Calculated properties

Crystal	Symmetry	System	Theory	Remark	Result
GaPd2	Pnma, #62	r2SCAN-relaxed structure, b < a < c	r2SCAN with spin–orbit coupling + Boltzmann transport with a constant mean free path	the same calculation in r2SCAN missed its lab check	ordinary RH (B ∥ a, B → 0, 295 K) 0.782 ×10⁻¹⁰ m³/C; ordinary RH at 295 K (H ∥ b, low-field limit, negative if electron-like) 0.111 ×10⁻¹⁰ m³/C; RH (ordinary, B → 0, B ∥ c, T = 295 K, negative if electron-like) 1.46 ×10⁻¹⁰ m³/C; ordinary ⟨RH⟩ (295 K, B → 0, orientation average) 0.785 ×10⁻¹⁰ m³/C
Ni2YGe2	I4/mmm, #139	cell and coordinates from the r²SCAN meta-GGA	PBEsol + Boltzmann transport with a constant mean free path	the same calculation in r2SCAN missed its lab check	ordinary RH (B ∥ a, B → 0, 295 K) 0.957 ×10⁻¹⁰ m³/C; RH (ordinary, B → 0, B ∥ c, T = 295 K, negative if electron-like) -0.916 ×10⁻¹⁰ m³/C; ordinary ⟨RH⟩ (295 K, B → 0, orientation average) 0.333 ×10⁻¹⁰ m³/C
Pt5ZnP	P4/mmm	r2SCAN structure	r2SCAN with spin–orbit coupling + Boltzmann transport with a constant relaxation time	the same calculation in r2SCAN missed its lab check on Hall coefficients for a constant mean free path	ordinary RH (B ∥ a, B → 0, 295 K) 5.74 ×10⁻¹⁰ m³/C; RH (ordinary, B → 0, B ∥ c, T = 295 K, negative if electron-like) 1.26 ×10⁻¹⁰ m³/C; ordinary ⟨RH⟩ (295 K, B → 0, orientation average) 4.25 ×10⁻¹⁰ m³/C
NiP	Pbca	r2SCAN structure, axes a < c < b	LAK + Boltzmann transport with a constant relaxation time	the same calculation in r2SCAN missed its lab check on Hall coefficients for a constant mean free path; the mean Hall coefficient's sign depends on the scattering that is assumed	ordinary RH (B ∥ a, B → 0, 295 K) 7.61 ×10⁻¹⁰ m³/C; ordinary RH at 295 K (H ∥ b, low-field limit, negative if electron-like) -0.315 ×10⁻¹⁰ m³/C; RH (ordinary, B → 0, B ∥ c, T = 295 K, negative if electron-like) -12.8 ×10⁻¹⁰ m³/C; ordinary ⟨RH⟩ (295 K, B → 0, orientation average) -1.83 ×10⁻¹⁰ m³/C
CrB-type TaB	-	r2SCAN cell and atomic positions, with b > a > c	LAK + Boltzmann transport with a constant mean free path	the same calculation in r2SCAN missed its lab check	ordinary RH (B ∥ a, B → 0, 295 K) -5.80 ×10⁻¹⁰ m³/C; ordinary RH at 295 K (H ∥ b, low-field limit, negative if electron-like) -4.41 ×10⁻¹⁰ m³/C; RH (ordinary, B → 0, B ∥ c, T = 295 K, negative if electron-like) -9.18 ×10⁻¹⁰ m³/C; ordinary ⟨RH⟩ (295 K, B → 0, orientation average) -6.46 ×10⁻¹⁰ m³/C
Zr5Sb4	P63/mcm	r2SCAN structure	LAK + Boltzmann transport with a constant mean free path	the same calculation in r2SCAN missed its lab check; the mean Hall coefficient's sign depends on the scattering that is assumed; so anisotropic that a polycrystal's value can lie far from the mean	ordinary RH (B ∥ a, B → 0, 295 K) -6.10 ×10⁻¹⁰ m³/C; RH (ordinary, B → 0, B ∥ c, T = 295 K, negative if electron-like) 14.7 ×10⁻¹⁰ m³/C; ordinary ⟨RH⟩ (295 K, B → 0, orientation average) 0.843 ×10⁻¹⁰ m³/C
PtLuSi	Pnma, #62	r2SCAN-relaxed structure, b < a < c	r2SCAN + Boltzmann transport with a constant relaxation time	this method missed its lab check on Hall coefficients for a constant mean free path; so anisotropic that a polycrystal's value can lie far from the mean	ordinary RH (B ∥ a, B → 0, 295 K) 5.98 ×10⁻¹⁰ m³/C; ordinary RH at 295 K (H ∥ b, low-field limit, negative if electron-like) 0.849 ×10⁻¹⁰ m³/C; RH (ordinary, B → 0, B ∥ c, T = 295 K, negative if electron-like) 3.32 ×10⁻¹⁰ m³/C; ordinary ⟨RH⟩ (295 K, B → 0, orientation average) 3.38 ×10⁻¹⁰ m³/C
TiReSi	P-62m	r2SCAN structure	LAK + Boltzmann transport with a constant relaxation time	the same calculation in r2SCAN missed its lab check on Hall coefficients for a constant mean free path; so anisotropic that a polycrystal's value can lie far from the mean	ordinary RH (B ∥ a, B → 0, 295 K) 9.24 ×10⁻¹⁰ m³/C; RH (ordinary, B → 0, B ∥ c, T = 295 K, negative if electron-like) 16.8 ×10⁻¹⁰ m³/C; ordinary ⟨RH⟩ (295 K, B → 0, orientation average) 11.8 ×10⁻¹⁰ m³/C